We ran r2SCAN+rVV10 with HSE06 band edges on tetragonal AlInAs2(001) [zincblende (100)] grown on tetragonal ZnSnAs2(100), fit 3 (remark: not checked against measurements) and found that its valence offset (film less substrate) is -0.33 eV and its conduction offset (film less substrate) is 0.42 eV.
We ran DFT (r2SCAN) on sodium fluorotitanate [#150] and found that its rms displacement along one axis at 298 K (Na) is 0.135 Å, its rms displacement along one axis at 298 K (Ti) is 0.116 Å and its rms displacement along one axis at 298 K (F) is 0.152 Å.
When CaPtCuSi2 [I-4m2] is calculated with DFT (r2SCAN), the field gradient Vzz (Si) is 0.88 ×10²¹ V/m².
When Zr5Pd [#123] is calculated with DFT (r2SCAN), the electrons outside the atoms per formula unit is 0.17.
We ran DD-RSH-CAM on an As vacancy (V_{As}) in chalcopyrite BeGeAs2 and found that its transition level above valence band (+1/0) is 0.20 eV, its transition level below conduction band (+1/0) is 1.10 eV, its transition level above valence band (0/-1) is 0.64 eV and its transition level below conduction band (0/-1) is 0.65 eV.
We ran DFT (r2SCAN) on BaAl2Sb2O7 [R32] and found that its rms displacement at 298 K (Ba, c) is 0.102 Å, its rms displacement at 298 K (Ba, perpendicular to c) is 0.113 Å, its rms displacement at 298 K (Al, c) is 0.102 Å, its rms displacement at 298 K (Al, perpendicular to c) is 0.087 Å, its rms displacement at 298 K (Sb, c) is 0.096 Å and its rms displacement at 298 K (Sb, perpendicular to c) is 0.096 Å.
When the 4H-SiC/amorphous Al0.6Sc0.4O1.5 interface is calculated with DFT (r2SCAN) (remark: a learned potential made the glass), the insulator density is 3.272 g/cm³ and the insulator's optical permittivity is 3.285.
We ran DFT (r2SCAN) on the Mössbauer hyperfine parameters of 193Ir in CuCoIrS4 [#74] and found that its quadrupole splitting (Ir) is -1.99 mm/s, its field gradient Vzz (Ir) is -12.7 ×10²¹ V/m² and its field gradient's asymmetry (Ir) is 0.30.